DFT results

Within PET-OMat-S+D3(BJ) (machine-learned potential), HgZnTe2 [R3m] (+2% biaxial strain in the (11-20) plane) is found to have a cell volume per atom of 32.3 Å³ per atom.
Within r2SCAN meta-GGA, Ti2SiGeO8 [Imm2, no. 44] (biaxially strained by -3% in the (001) plane, cell otherwise fixed) is found to have a strain energy of 32.30 meV atom⁻¹ and a mean in-plane normal stress in the tension-positive convention of -18.95 GPa.
Within DFT (PBEsol), KInP2S7 [C2, no. 5] (biaxially strained by +1.5% in the (010) plane) is found to have a harmonic mean of the directional hole effective masses of 1.069 m_0, a strain energy of 1.191 meV atom⁻¹ and a mean in-plane normal stress in the tension-positive convention of 0.573 GPa.
A sheet of GaSe was studied in MACE-MPA-0+D3(BJ) (machine-learned potential), where its average in-plane Young's modulus of the sheet equals 67.24 N/m.
Zr4Mo5Fe3 [C2/m] was studied in DFT (PBE), where its DOS within ~0.4 eV of E_F equals 0.955 states/eV per atom, its near-E_F spin polarization equals 7.23 % and its largest atomic spin magnetic moment equals 1.725 Bohr magnetons.
NiTi2S2Se2 [Cm] (-1% uniaxial strain along [100]) was studied in DFT (PBEsol), where its cell volume per atom equals 16.4 Å³ per atom.
Within DFT (PBEsol), LaPt2Zn [P63/mmc, no. 194] is found to have a cell volume per atom of 18.4 Å³ per atom.
NiAuSi2 [Pmn21, no. 31] was studied in PET-OMat-S (machine-learned potential), where its cell volume per atom equals 15.1 Å³ per atom.
Sr2NbPbO6 [P4/mmm] was studied in r2SCAN meta-GGA, where its cell volume per atom equals 15.1 Å³ per atom.
Pb2BiTaO6 [Pmm2] was studied in r2SCAN+rVV10 (remark: doubtful), where its harmonic mean of the directional hole effective masses equals 1.513 m_0.
SrPbNb2O6 [I-42m, no. 121] was studied in r2SCAN meta-GGA, where its cell volume per atom equals 13.2 Å³ per atom.
Ti3SiS8 [C2/m] was studied in SevenNet-0 (machine-learned potential) (remark: without LO-TO splitting), where its highest-frequency Γ mode without LO–TO splitting equals 385 cm⁻¹.